First-principles data

Q: What does AM05 give for IrCs2ClBr5 in I4mm, #107 (remark: doubtful: the smearing may have much effect on the result)?
A: The magnetic moment is 0.12 μ_B/atom.

Task: estimate the HSEsol result for a (110)-oriented surface of NiPt2CoFe6 in P4mm, #99 (slab thickness = 3.8 Å).
Answer: magnetic moment 2.28 μ_B/atom

Task: estimate the HSEsol result for a (001)-oriented surface of CrHf2N3 in Immm, #71 (slab thickness = 9.2 Å).
Answer: magnetic moment 0.57 μ_B/atom

Q: What does DFT (PBEsol) give for a (100)-oriented surface of RuNiLaBaO6 in I-4, #82 (slab thickness = 5.5 Å)?
A: The magnetic moment is 0.30 μ_B/atom.

Q: What does DFT (PBEsol) give for Cu2RhTi3 in P4/mmm?
A: The magnetic moment is 0.15 μ_B/atom.

Q: What does DFT (r2SCAN) give for a (100)-cut slab of NiTiBaAs2 (ca. 12 Å thick, outermost titanium exchanged for hafnium)?
A: The magnetic moment is 0.10 μ_B/atom.

Q: What does DFT (r2SCAN) give for a (11-20)-oriented surface of Ni2CoFe in P-3m1, #164 (slab thickness = 7.4 Å)?
A: The magnetic moment is 1.60 μ_B/atom.

Task: estimate the rVV10 result for a 2D form of Sn4VSe10 in C2/m, #12 (layer number N = 1).
Answer: magnetic moment 0.06 μ_B/atom

Task: estimate the PBEsol+SOC result for YbFeGe in C2/m (remark: 4f moments left out).
Answer: magnetic moment 0.34 μ_B/atom

Task: estimate the hybrid DFT (HSE06) result for a (11-20)-oriented surface of MnYCsBr6 in P312, #149 (slab thickness = 7.0 Å).
Answer: magnetic moment 0.56 μ_B/atom

Q: What does hybrid DFT (HSE06) give for the (110) surface of Hf4MnRh3 in P4/mmm (4.5 Å film)?
A: The magnetic moment is 0.32 μ_B/atom.

Task: estimate the DFT (PBEsol) result for the (001) surface of CuWO4 in P21/c (5.3 Å film) (remark: not the ground state).
Answer: magnetic moment 0.17 μ_B/atom

Q: What does LDA+U give for the (001) surface of Co4InO8 in F-43m (8.1 Å film)?
A: The magnetic moment is 0.23 μ_B/atom.

Task: estimate the hybrid DFT (HSE06) result for NiCo2Pt in P3m1.
Answer: magnetic moment 1.21 μ_B/atom

Task: estimate the r²SCAN+rVV10 result for a (101)-oriented surface of Pd4WV in P4/mmm, #123 (slab thickness = 10.6 Å) (remark: doubtful: the run may have ended in a false, metastable or unconverged electronic or spin state).
Answer: magnetic moment 0.34 μ_B/atom

Task: estimate the hybrid DFT (HSE06) result for the (010) surface of Pd13Ni2 in P-1 (12.6 Å film).
Answer: magnetic moment 0.50 μ_B/atom